1. Be [P63/mmc, no. 194]: PW91 D(E) averaged from about 0.2 eV below to about 0.2 eV above EF 0.059 states/eV per atom
2. Fe7W [Im-3m, no. 229]: LDA (VWN) D(E) averaged from about 0.2 eV below to about 0.2 eV above EF 0.663 states/eV per atom, spin polarization P close to the Fermi level 2.59 %, largest local magnetic moment (spin contribution) 2.362 Bohr magnetons
3. WAlN2 [P3m1], +3% biaxial strain in the (0001) plane, other dimensions held: PW91 D(E) averaged from about 0.2 eV below to about 0.2 eV above EF 0.742 states/eV per atom, average Fermi velocity 2.239 10⁵ m/s
4. ScIn3B3 [R3m]: GGA-PBEsol D(E) averaged from about 0.2 eV below to about 0.2 eV above EF 0.400 states/eV per atom
5. B2CoFe [Pmn21, no. 31], [001], [100] shear strain component = +1.2%: GGA-PBE D(E) averaged from about 0.2 eV below to about 0.2 eV above EF 0.603 states/eV per atom, spin polarization P close to the Fermi level -66.20 %, largest local magnetic moment (spin contribution) 1.254 Bohr magnetons, strain energy Es 0.677 meV/atom, shear component of the stress tensor 2.300 GPa
6. CHf4N3 [Cmmm, no. 65], under uniaxial strain of +1.5% in the [010] direction: GGA-PBEsol D(E) averaged from about 0.2 eV below to about 0.2 eV above EF 0.242 states/eV per atom, applied uniaxial stress (σ > 0 for tension) 7.786 GPa
7. Ni3PtSi4 [Pm, no. 6], [100], [010] shear strain component = +2.25%: WC D(E) averaged from about 0.2 eV below to about 0.2 eV above EF 0.306 states/eV per atom
8. CNbSiTa [Pmm2, no. 25], at the lattice parameters of NbWCSi: LDA D(E) averaged from about 0.2 eV below to about 0.2 eV above EF 0.453 states/eV per atom, average Fermi velocity 2.883 10⁵ m/s
9. Pt2Si3 [P63/mmc, no. 194]: GGA-PBE D(E) averaged from about 0.2 eV below to about 0.2 eV above EF 0.289 states/eV per atom
10. S4TaW [P-6m2, no. 187]: rev-vdW-DF2 D(E) averaged from about 0.2 eV below to about 0.2 eV above EF 0.410 states/eV per atom
11. C2HfN3Ta4 [R3m, no. 160], external pressure of 8 GPa: GGA-PBEsol D(E) averaged from about 0.2 eV below to about 0.2 eV above EF 0.285 states/eV per atom
12. CrN5NbW3 [P3m1, no. 156], -1% biaxial strain parallel to (0001): GGA-PBE D(E) averaged from about 0.2 eV below to about 0.2 eV above EF 0.576 states/eV per atom, spin polarization P close to the Fermi level 23.25 %, strain energy Es 4.432 meV/atom, mean in-plane stress (negative in compression) -6.999 GPa
13. Ge2Pt [Pnnm, no. 58], [010], [100] shear strain component = +3%: GGA-PBEsol D(E) averaged from about 0.2 eV below to about 0.2 eV above EF 0.368 states/eV per atom
14. Ge2PtZn [P-3m1, no. 164], at the lattice parameters of PtZnSn2: optB88-vdW D(E) averaged from about 0.2 eV below to about 0.2 eV above EF 0.493 states/eV per atom, average Fermi velocity 6.305 10⁵ m/s
15. AsGaIIn [P-6m2, no. 187]: LDA (remark: doubtful: it relaxed to a cell whose proportions differ from the given one's by over 8%) D(E) averaged from about 0.2 eV below to about 0.2 eV above EF 0.461 states/eV per atom
16. MoS2Te2V [P-6m2, no. 187]: r²SCAN+rVV10 D(E) averaged from about 0.2 eV below to about 0.2 eV above EF 0.454 states/eV per atom, spin polarization P close to the Fermi level 10.24 %, largest local magnetic moment (spin contribution) 1.253 Bohr magnetons
17. NbW3CN3 [Cm], +3% biaxial strain in the (001) plane: LDA D(E) averaged from about 0.2 eV below to about 0.2 eV above EF 0.390 states/eV per atom
18. Fe4Ni3Pt [C2/m, no. 12]: GGA-PBEsol D(E) averaged from about 0.2 eV below to about 0.2 eV above EF 0.617 states/eV per atom, spin polarization P close to the Fermi level -39.69 %, largest local magnetic moment (spin contribution) 2.623 Bohr magnetons
19. CCr4N3 [Pm-3m, no. 221]: GGA-PBE (remark: not the ground state) D(E) averaged from about 0.2 eV below to about 0.2 eV above EF 0.884 states/eV per atom, spin polarization P close to the Fermi level 55.58 %, largest local magnetic moment (spin contribution) 1.987 Bohr magnetons
20. rock-salt HNi: GGA-PBEsol (remark: doubtful) D(E) averaged from about 0.2 eV below to about 0.2 eV above EF 0.395 states/eV per atom
21. LiAg7 [Fm-3m]: RPBE D(E) averaged from about 0.2 eV below to about 0.2 eV above EF 0.273 states/eV per atom
22. beta′-RuTa, uniaxial ε_[100] = +3.6%, ε⊥ = 0: MS2 D(E) averaged from about 0.2 eV below to about 0.2 eV above EF 1.055 states/eV per atom, average Fermi velocity 4.500 10⁵ m/s
23. Cd2Co3N2Ni3 [Pmmm, no. 47], under uniaxial strain of +4.5% in the [100] direction: AM05 D(E) averaged from about 0.2 eV below to about 0.2 eV above EF 0.911 states/eV per atom, spin polarization P close to the Fermi level -43.10 %, largest local magnetic moment (spin contribution) 1.054 Bohr magnetons
24. AuPt [P4/mmm, no. 123], -0.5% biaxial strain parallel to (110): GGA-PBEsol D(E) averaged from about 0.2 eV below to about 0.2 eV above EF 0.837 states/eV per atom, average Fermi velocity 4.842 10⁵ m/s, strain energy Es 0.287 meV/atom, mean in-plane stress (negative in compression) -0.646 GPa